Computed values

Formula & Space group & Case & Functional & Remark & Result \\
\hline
Ti(CH$_3$)Cl$_3$* + H* reaction yielding Ti(CH$_3$)Cl$_2$* + HCl* on the Si-terminated (021) face of TiSi$_2$ in the C49 structure (axis convention a < c < b) & - & - & optB88-vdW//rev-vdW-DF2 & the same calculation in rev-vdW-DF2 missed its lab check; an adsorbed state has a lower form, perhaps behind a barrier; only an estimate, as no saddle converged & transition-state energy relative to the separately adsorbed reactants 1.04 eV \\
single adatom of W on Cu(100) with one quarter of its top-layer sites taken by Pt & - & - & r²SCAN+rVV10 & a lower site may have been missed; the adatom is metastable, as it's lower once it enters or rearranges the surface; functionals disagree on its spin; the added element's arrangement is assumed & nearest-neighbor Pt distance at the lowest-energy site 2.42 angstrom; adatom height at the lowest-energy site, relative to the outermost atom of the clean surface 1.67 angstrom; Bader charge q in the most favorable site 0.50 e; absolute Hirshfeld spin moment of the adatom at its most stable site 2.63 Bohr magnetons \\
diamond-cubic Ge & Fd-3m & Mg on Ge's site, at the measured lattice, charge -1, spin 1/2, about Cs symmetry, nucleus: Ge with 3 Ge at 2.42 to 2.44 Å and 1 Mg at 2.51 Å, 4.17 Å from the atom with the most spin, mean of 2 alike & DD-PBE0 on HSE06 geometries & not fully relaxed; probably depends on the cell's size; sensitive to the k-mesh & net spin within the atom's Voronoi cell 0.029 electrons \\
amorphous In-Ga-Zn oxide (In:Ga:Zn = 1:3:6) & - & Zn atom (bonded to 4 O; 3.71 Å from the defect) at interstitial H (charge -1; as H on metal; nearest metals Zn at 1.7 Å, Zn at 1.7 Å, Zn at 3.1 Å, Zn at 3.1 Å and Zn at 3.3 Å) & LAK on r²SCAN geometries & such values missed their lab check; a learned potential made the glass; usually not the lowest form at this charge & ⁶⁷Zn C_Q 11.5 MHz \\
zinc-blende GaP & F-43m & Cd on Ga's site next to a vacancy of P, in its lowest form at each charge & hybrid DFT (HSE06) & the spin is unsure; not checked against measurements & trap level E$_t$ − E$_v$ (-/2-) 1.65 eV; dε(-1/-2)/dP, referenced to the VBM -9 meV/GPa; ∂(E$_{CBM}$ − ε(-1/-2))/∂P -11 meV/GPa \\
amorphous In-Ga-Zn oxide (In:Ga:Zn = 2:1:1) & - & Ga atom (bonded to 5 O at 1.83 to 2.19 Å), defect-free, quenched sample 8 & r²SCAN with semicore states & such values missed their lab check; a learned potential made the glass & ⁷¹Ga quadrupolar coupling constant C_Q -21.4 MHz \\
reaction Ru(Cp)* → Ru(cyclo[CCHCHCHCH])* + H* on Ru(0001) precovered with 3.9 O per nm² & - & cell cross-section 1.02 nm^2 & RPBE//rev-vdW-DF2 & an adsorbate's ring lies on the surface, and has nearly left its metal; the top lies below the separated reactants or products & E$_a$ of the reverse step, with the products adsorbed apart as the reference -0.01 eV \\
monoclinic HfO2 & P21/c & In on Hf's site next to Lu on Hf's site, charge -1, spin 1/2, about C1 symmetry, nucleus: O with 3 Hf at 2.05 to 2.15 Å, 2.65 Å from the atom with the most spin & r²SCAN on HSE06 geometries & this charge is never the stable one; in a test radical the isotropic part was over 25% off the all-electron value & a$_{iso}$(¹⁷O) -19.5 MHz; ¹⁷O anisotropic HFCC A$_{aniso}$ (A∥ = A$_{iso}$ + 2A_aniso) -16.9 MHz \\
gas-phase reaction TaBr$_4$I + HI → TaBr$_3$I$_2$ + HBr & - & - & ωB97X-D3(BJ) & - & r_Ta–I (new bond in product 1) 2.60 angstrom; Ta-I Mayer BO (bond formed, product 1) 1.28; q_Ta (Hirshfeld, product 1) 0.42 e; distance between the newly bonded H and Br atoms in the second product 1.42 angstrom; MBO(H–Br) for the new bond in the second product 0.99 \\
hexagonal WC & No. 187 & free-standing (0001) slab, 0.71 nm thick,, 5 atomic planes, W termination on each side, ordered O adsorption on the top surface at 6.8 atoms nm⁻², [1-100] transport at 300 K & PBEsol + non-self-consistent spin-orbit coupling on rescaled r²SCAN geometries & not checked against measurements & width-normalized ballistic conductance at ΔE$_F$ = -0.2 eV 4.83 G₀/nm; width-normalized ballistic conductance at ΔE$_F$ = -0.1 eV 4.73 G₀/nm; width-normalized ballistic conductance at ΔE$_F$ = +0.1 eV 4.75 G₀/nm; width-normalized ballistic conductance at ΔE$_F$ = +0.2 eV 4.58 G₀/nm \\
Ti(N(CH3)2)2Cl2 adsorbed on Al-terminated Al3Ti(110) precovered with 7.1 CH3 per nm² & - & 1.4 nm² cell & r²SCAN+rVV10//rev-vdW-DF2 & the same calculation in rev-vdW-DF2 missed its lab check on clean surfaces; an adsorbed state may be short-lived; the layer has a lower arrangement that the search missed; the layer is metastable; it binds differently on the clean surface & adsorption energy difference from the bare surface (positive if weaker) 1.80 eV \\
baddeleyite (ZrO$_2$) & - & Ta$_{\mathrm{Zr}}$-Y$_{\mathrm{Zr}}$ pair, charge 0, atom: O with 1 Ta at 1.91 Å, 1 Zr at 2.19 Å and 1 Y at 2.23 Å, 1.9 Å from the defect & HSE06 ΔSCF on r²SCAN geometries & such values missed their lab check & O 1s BE shift referenced to the same crystallographic site in the pristine host 0.13 eV; ΔE$_B$(O 1s) relative to the perfect-crystal O site average -0.12 eV \\
cubic NiAl & No. 221 & random distribution of Si on the Al sublattice, Al-site fraction 50%, overall site fraction 25.0/100 & DFT-PBEsol & - & typical Al–Al NN distance 2.77 angstrom; typical shortest Al–Si distance for each Al atom 2.76 angstrom; typical shortest Al–Ni distance for each Al atom 2.44 angstrom; typical Si–Si NN distance 2.83 angstrom; typical shortest Si–Ni distance for each Si atom 2.35 angstrom; typical Ni–Ni NN distance 2.65 angstrom \\
α-cristobalite SiO$_2$(101) surface with 4.9 single silanol groups/nm² & - & reaction O-InMe2* + H → O-InMe* + CH4 (ligand's removal by a hydrogen atom; following O-H* + InMe3 → O-InMe2* + CH4; the grafted In is bonded to one O and one OH of the surface), slab area 1.63 nm² per cell & RPBE//r²SCAN+rVV10 & not checked against measurements & reaction energy from separated reactants to separated products -2.18 eV; reaction energy from isolated reactants to adsorbed products (before desorption) -2.04 eV; desorption energy of the gaseous byproduct -0.14 eV \\
H-transfer step from adsorbed CH$_3$CH(CH$_2$)OH to the Pt(111) surface, CH$_3$CH(CH$_2$)OH* → CH$_3$C(CH$_2$)OH* + H* & - & - & rev-vdW-DF2 & - & C–H distance in the transition state, breaking bond 1.57 angstrom; modulus of the imaginary harmonic frequency of the transition structure on a rigid slab 559 cm⁻¹; net charge on the adsorbate at the saddle point (Bader partitioning) 0.30 e; change in forward activation energy on including zero-point energy -0.19 eV \\
bare tetragonal SrTiO3(001), SrO-ended & - & ordered monolayer of the alcohol C8H18O (R-OH → RO* + H*, R = octyl, H* on a surface anion), 4.95 molecules per nm², 3 per cell & r²SCAN+rVV10 on rev-vdW-DF2 geometries & not checked against measurements & reaction energy per molecule relative to the uncoated surface and gas-phase molecules (negative = favorable) -1.91 eV \\
tetragonal Ta & No. 136 & B–vacancy complex, lowest-energy Ta site, B coordinated by 10 Ta & DFT (r2SCAN) & - & energy quantum of the softest of the three localised boron vibrations with the host held fixed 21 meV; B vibrational energy ħω (middle of three modes, frozen host lattice) 27 meV; highest vibrational mode energy ħω of B (host atoms fixed) 45 meV \\
lanthanum-doped HfO$_2$ in the polar Pca2_1 phase, La on 6.25% of cation sites with compensating V_O on 1.56% of O sites & - & (111)-oriented film at +3% epitaxial strain, biaxial, one Hf$_{30}$La$_2$O$_{63}$ special quasirandom structure, uniform switching through the Pbcm phase, oxygen ions passing through the cation planes & r²SCAN+rVV10 & this method missed its lab check; real films switch at far lower fields & intrinsic E$_c$ from the steepest slope of the path (forward) 19.4 MV/cm; E$_c$ (intrinsic, max. path slope, backward) 18.0 MV/cm \\
a free-standing (011) film of 8 cation layers cut from monoclinic (P21/c) Hf0.5Zr0.5O2 & - & Hf and Zr in alternate planes, with 1 HCl taken up on each face per 38 Å² cell & r²SCAN+rVV10 & not checked against measurements; sensitive to the arrangement of H & cation interlayer distance d_1,2, counted from the higher-vacuum-level face 1.415 angstrom; cation interlayer distance d_2,3, counted from the higher-vacuum-level face 2.203 angstrom; cation interlayer distance d_3,4, counted from the higher-vacuum-level face 1.519 angstrom; cation interlayer distance d_4,5, counted from the higher-vacuum-level face 2.163 angstrom; cation interlayer distance d_5,6, counted from the higher-vacuum-level face 1.521 angstrom; cation interlayer distance d_6,7, counted from the higher-vacuum-level face 2.200 angstrom \\
the gas-phase reaction Ru(C2H5)Cp(CO)2 + SiF(OH)(OSiH3)2 → Ru(OSiF(OSiH3)2)Cp(CO)2 + C2H6 & - & second reactant: a molecular model of a silanol beside a fluoride; surface modeled: silica & PBE0-D3(BJ)//ωB97X-D3(BJ) & not checked against measurements; one step's saddle wasn't found in DFT & relative enthalpy ΔH of the singlet TS in step 1 of 2 at 298 K (separated reactants as zero) 112.4 kJ mol⁻¹ \\
cubic OsAl & No. 221 & vacancy-mediated osmium self-diffusion, self-diffusion, chemical potentials bounded by the elemental phases or spontaneous vacancy formation, competing compounds not considered & PBEsol on r²SCAN geometries & the same calculation in r2SCAN missed its lab check; an upper bound; diffusion in real samples may be far faster & diffusion activation energy at the equilibrium vacancy concentration under Os-rich conditions 4.37 eV; diffusion activation energy at the equilibrium vacancy concentration under Al-rich conditions 3.66 eV \\
reconstructed β-Ga$_2$O$_3$(010) after fluorination, with terminal and bridging F and 0.7 O nm⁻² each replaced by 2 F & - & 1.37 nm^2 surface supercell & r²SCAN+rVV10 & a rebuilt layer, which a real surface needn't reach & broken backbonds per supercell 2 \\
H/Si(100)-(2×1) (1 ML, one H per dimer atom) & - & C atom (in C4H12N2Sb; bonded to 3 H and N; one of 4 alike) of the adsorbed product of the step Si-H* + Sb(NMe2)3 → Si-Sb(NMe2)2* + HNMe2, coverage 0.85 × 10¹⁴ cm⁻² & r²SCAN on r²SCAN+rVV10 geometries & the product may have lower forms & Bader charge on C in the ground state 0.39 e; range of initial-state C 1s core-level shifts among like atoms (max − min) 0.05 eV \\
one Pt atom on free-standing pristine monolayer 1H-WSe2, at 4% biaxial tension & - & where it lands & r²SCAN+rVV10 & - & q$_{Bader}$(Pt) -0.17 e; Hirshfeld magnetic moment of Pt 0.00 Bohr magnetons; net spin moment 0.0 Bohr magnetons; nearest-neighbour Pt–Se distance 2.42 angstrom; nearest-neighbour Pt–W distance 2.67 angstrom \\